Q: What does r²SCAN+rVV10 give for trigonal AgMg7Pd2 [P3m1, No. 156]?
A: The density of states within about 0.2 eV of the Fermi level is 0.388 states/eV per atom.

Q: What does DFT (PBEsol) give for a slab model of the (0001) surface of In3ScZr3 (~12 Å thick, indexed on the ordered crystal's axes, outermost In replaced by Ga)?
A: The density of states within about 0.2 eV of the Fermi level is 0.943 states/eV per atom.

Q: What does HISS give for a slab model of the (0001) surface of Ni3Rh2 (~10 Å thick ({111} of the parent cubic lattice), outermost Ni replaced by Co)?
A: The density of states within about 0.2 eV of the Fermi level is 0.219 states/eV per atom, the spin polarisation near the Fermi level is 34.28 % and the largest spin moment on one atom is 2.377 μB.

Q: What does hybrid DFT (HSE06) give for the (110) surface of Hf3Zr2N4 [C2/m] (9.0 Å film)?
A: The density of states within about 0.2 eV of the Fermi level is 0.375 states/eV per atom.

Task: estimate the DFT (PBEsol) result for the (100) surface of Hf6C3N2O [C2/m] (13.7 Å film).
Answer: density of states within about 0.2 eV of the Fermi level 0.234 states/eV per atom

Q: What does r²SCAN+D3(BJ) give for orthorhombic Al2CuPd6 [Fmmm, No. 69]?
A: The density of states within about 0.2 eV of the Fermi level is 0.314 states/eV per atom.

Task: estimate the hybrid DFT (HSE06) result for a (110) film of Mg2Sc3Ni2 (about 11 Å thick (on the ordered crystal's own axes)).
Answer: density of states within about 0.2 eV of the Fermi level 0.588 states/eV per atom, spin polarisation near the Fermi level 14.85 % and largest spin moment on one atom 0.648 μB

Task: estimate the BEEF-vdW result for the (10-10) facet of trigonal Cu2NiZn3 [P-3m1, No. 164] (d_slab = 3.5 Å) (remark: doubtful).
Answer: density of states within about 0.2 eV of the Fermi level 0.426 states/eV per atom

Task: estimate the DFT (r2SCAN) result for hexagonal AuGe2In3Yb3 [P-62m, No. 189] (remark: doubtful).
Answer: density of states within about 0.2 eV of the Fermi level 1.181 states/eV per atom

Q: What does DFT (r2SCAN) give for the (100) surface of NiAuSn6 [C2/m] (9.4 Å film)?
A: The density of states within about 0.2 eV of the Fermi level is 0.355 states/eV per atom.

Q: What does HSE03 give for the (100) facet of monoclinic HfLaN3Nb [P21/m, No. 11] (d_slab = 16.7 Å)?
A: The density of states within about 0.2 eV of the Fermi level is 0.314 states/eV per atom.

Task: estimate the DFT (r2SCAN) result for a slab model of the (100) surface of Al3IrLa (thickness ≈ 9 Å, Ge substituted for the outermost Al) (remark: doubtful).
Answer: density of states within about 0.2 eV of the Fermi level 0.635 states/eV per atom

Q: What does rVV10 give for a 2D sheet of monoclinic Hf2S3Te [C2/m, No. 12] (2 monolayers)?
A: The density of states within about 0.2 eV of the Fermi level is 0.102 states/eV per atom.

Task: estimate the hybrid DFT (HSE06) result for the (10-10) surface of La3In2Ga [P-3m1] (9.4 Å film).
Answer: density of states within about 0.2 eV of the Fermi level 0.302 states/eV per atom

Task: estimate the MS-B86bl result for the (10-10) surface of ZrAu2Al [P63/mmc] (7.6 Å film).
Answer: density of states within about 0.2 eV of the Fermi level 0.657 states/eV per atom

Q: What does DFT (r2SCAN) give for the (001) facet of monoclinic CTe2Y4 [C2/m, No. 12] (d_slab = 21.8 Å)?
A: The density of states within about 0.2 eV of the Fermi level is 0.551 states/eV per atom.

Q: What does hybrid DFT (HSE06) give for Ag3Zn3Ga2 [C2/m]?
A: The density of states within about 0.2 eV of the Fermi level is 0.233 states/eV per atom.

Q: What does HISS+SOC give for rhombohedral Mo2TaTi2 [R-3m, No. 166]?
A: The density of states within about 0.2 eV of the Fermi level is 0.672 states/eV per atom.

Task: estimate the DFT (PBEsol) result for the (110) facet of cubic NiSc [Pm-3m, No. 221] (d_slab = 13.3 Å).
Answer: density of states within about 0.2 eV of the Fermi level 0.726 states/eV per atom

Task: estimate the DFT (r2SCAN) result for rhombohedral AgAl3Cu3 [R3m, No. 160].
Answer: density of states within about 0.2 eV of the Fermi level 0.285 states/eV per atom

Q: What does r²SCAN+SOC give for hexagonal AuHf4N2Zn [P-6m2, No. 187]?
A: The density of states within about 0.2 eV of the Fermi level is 0.396 states/eV per atom.

Q: What does DFT (r2SCAN) give for the (110) facet of monoclinic Nb4Ru [C2/m, No. 12] (d_slab = 12.7 Å)?
A: The density of states within about 0.2 eV of the Fermi level is 0.976 states/eV per atom.

Task: estimate the DFT (PBEsol) result for hexagonal AsSbY2 [P63/mmc, No. 194].
Answer: density of states within about 0.2 eV of the Fermi level 0.203 states/eV per atom, shear modulus (Hill average) 43.42 GPa, Young's modulus (Hill average) 108.8 GPa, elastic constant C11 112.2 GPa, elastic constant C12 45.11 GPa and elastic constant C13 54.32 GPa

Q: What does r²SCAN+SOC give for the (110) facet of tetragonal AgAuIn [I4mm, No. 107] (d_slab = 12.6 Å)?
A: The density of states within about 0.2 eV of the Fermi level is 0.313 states/eV per atom.

Task: estimate the r²SCAN+rVV10 result for α-Sr2VO4 [I4/mmm].
Answer: density of states within about 0.2 eV of the Fermi level 0.281 states/eV per atom, spin polarisation near the Fermi level 96.73 % and largest spin moment on one atom 0.856 μB

Q: What does DFT (PBEsol) give for the (110) facet of orthorhombic IrTiV2 [Ama2, No. 40] (d_slab = 9.8 Å)?
A: The density of states within about 0.2 eV of the Fermi level is 1.194 states/eV per atom.

Q: What does DFT (r2SCAN) give for Au3Ag2 [I4/mmm] (remark: doubtful)?
A: The density of states within about 0.2 eV of the Fermi level is 0.281 states/eV per atom.

Task: estimate the hybrid DFT (HSE06) result for the (311) facet of L12 Pt3Ti (d_slab = 7.1 Å).
Answer: density of states within about 0.2 eV of the Fermi level 0.485 states/eV per atom

Q: What does MS-B86bl give for the (010) facet of orthorhombic Mo3Nb2Ta [Amm2, No. 38] (d_slab = 8.0 Å)?
A: The density of states within about 0.2 eV of the Fermi level is 0.987 states/eV per atom.

Q: What does DFT (PBEsol) give for a slab model of the (110) surface of AuCuMgY (thickness ≈ 7 Å, Ag substituted for the outermost Au) (remark: doubtful)?
A: The density of states within about 0.2 eV of the Fermi level is 0.551 states/eV per atom.

Task: estimate the hybrid DFT (HSE06) result for a slab model of the (110) surface of Ag4Au (~9 Å thick ({210} of the parent cubic lattice), outermost Ag replaced by Cu) (remark: doubtful).
Answer: density of states within about 0.2 eV of the Fermi level 0.250 states/eV per atom

Task: estimate the HISS result for ScCoFeGe2 [I-4m2].
Answer: density of states within about 0.2 eV of the Fermi level 0.309 states/eV per atom